{"compound": "C16H11FO4", "space_group": "P-1, No. 2", "method": "r²SCAN+rVV10", "me* [m₀]": 3.30}
{"compound": "BaZn2Al3", "space_group": "P6/mmm, No. 191", "method": "DFT (r2SCAN)", "free-carrier plasma frequency [eV]": 5.99, "root mean square (RMS) electron velocity on the Fermi surface [×10⁵ m/s]": 8.61, "electrical resistivity times electron MFP [×10⁻¹⁶ Ω m²]": 12.6, "min. plasma freq. [eV]": 5.86, "maximum Drude plasma frequency [eV]": 6.26, "figure of merit ρλ along the optimal transport axis [×10⁻¹⁶ Ω m²]": 12.3}
{"compound": "YCu12", "space_group": "I4/mmm", "method": "DFT (r2SCAN)", "mean atoms-in-molecules (AIM) charge on Y [e]": 1.78, "mean atoms-in-molecules (AIM) charge on Cu [e]": -0.15}
{"compound": "La12Si6Bi", "space_group": "Im-3, No. 204", "method": "DFT (r2SCAN)", "La 5d projected DOS at the Fermi level (states/eV per La atom)": 1.08, "La 4f projected DOS at the Fermi level (states/eV per La atom)": 0.092, "Si 3p projected DOS at the Fermi level (states/eV per Si atom)": 0.14, "Bi 6s projected DOS at the Fermi level (states/eV per Bi atom)": 0.016, "Bi 6p projected DOS at the Fermi level (states/eV per Bi atom)": 0.043}
{"compound": "VMnGe", "space_group": "Pnma, No. 62", "method": "DFT (r2SCAN)", "bulk resistivity times mean free path along the axis where the product is largest [×10⁻¹⁶ Ω m²]": 49.6, "charge-current spin polarization Pj [%]": -66}
{"compound": "Tl2SrCu2F7", "space_group": "I4/mmm, No. 139", "method": "DFT (r2SCAN)", "magnitude of ms(Cu) with SOC [μ_B]": 0.42, "net spin magnetic moment including spin–orbit interaction [μB per formula unit]": 0.99}
{"compound": "La3AgAl3", "space_group": "C2/m, No. 12", "method": "DFT (r2SCAN)", "second-order elastic constant C44 [GPa]": 33.1, "second-order elastic constant C55 [GPa]": 14.2, "second-order elastic constant C66 [GPa]": 26.6, "second-order elastic constant C15 [GPa]": 21.7, "second-order elastic constant C25 [GPa]": -0.8, "second-order elastic constant C35 [GPa]": 18.8}
{"compound": "YNiCu4", "space_group": "P-6m2, No. 187", "method": "DFT (r2SCAN)", "EFG tensor eigenvalue Vzz for Y [×10²¹ V/m²]": 8.44, "EFG asymmetry (Y)": 0.00, "EFG tensor eigenvalue Vzz for Ni [×10²¹ V/m²]": -0.30, "EFG asymmetry (Ni)": 0.00, "Ni NQCC (absolute value) [MHz]": 1.18, "highest pure quadrupole resonance frequency of nickel [MHz]": 0.589}
{"compound": "Y2InP", "space_group": "R-3m, No. 166", "method": "r²SCAN+rVV10", "Y 4d projected DOS at the Fermi level (states/eV per Y atom)": 0.50, "In 5s projected DOS at the Fermi level (states/eV per In atom)": 0.024, "In 5p projected DOS at the Fermi level (states/eV per In atom)": 0.53, "P 3p projected DOS at the Fermi level (states/eV per P atom)": 0.075}
{"compound": "Ni2NbBO6", "space_group": "Pnma, No. 62", "method": "r²SCAN+U", "electron density-of-states effective mass [m₀]": 12, "conduction band effective density of states Nc at 300 K [per cm³]": 1.1e+21, "gap to the next-higher conduction band in the same spin channel [eV]": 0.00, "mh* [m₀]": 4.6, "mh* (DOS) [m₀]": 6.0, "Nv at 300 K [per cm³]": 3.7e+20}
{"compound": "Sr2Ca3Ga5Si5", "space_group": "P-6m2, No. 187", "method": "DFT (r2SCAN)", "absorption cross section per unit volume of a small sphere in water from 400 to 700 nm [μm²/μm³]": 13, "absorption cross section per unit volume of a small sphere in water from 700 to 1350 nm [μm²/μm³]": 9.6}
{"compound": "Na4ZnFeO6", "space_group": "C2", "method": "r²SCAN+U", "mean atoms-in-molecules (AIM) basin volume for Na [Å³]": 7.6, "mean atoms-in-molecules (AIM) basin volume for Zn [Å³]": 8.8, "mean atoms-in-molecules (AIM) basin volume for Fe [Å³]": 6.5, "mean atoms-in-molecules (AIM) basin volume for O [Å³]": 13.9}
{"compound": "YPdCuSn2", "space_group": "I-4m2", "method": "DFT (r2SCAN)", "Sn 5s orbital occupancy per atom": 1.4, "barycentre of the filled part of the Sn 5s band referenced to the Fermi energy [eV]": -8.04, "Sn 5p orbital occupancy per atom": 3.0, "barycentre of the filled part of the Sn 5p band referenced to the Fermi energy [eV]": -3.13}
{"compound": "Na3BiO(OH)4·2H2O", "space_group": "P-1, No. 2", "method": "r²SCAN+rVV10", "second-order elastic constant C45 [GPa]": -4.1, "second-order elastic constant C46 [GPa]": 0.4, "second-order elastic constant C56 [GPa]": 0.9}
{"compound": "Mn2Ni9Al", "space_group": "P4/mmm, No. 123", "method": "DFT (r2SCAN)", "mean atoms-in-molecules (AIM) basin volume for Mn [Å³]": 10.0, "mean atoms-in-molecules (AIM) basin volume for Ni [Å³]": 12.0, "mean atoms-in-molecules (AIM) basin volume for Al [Å³]": 5.0}
{"compound": "TlCuPdF5", "space_group": "Imma", "method": "r²SCAN+U", "magnetization M [μB/atom]": 0.0}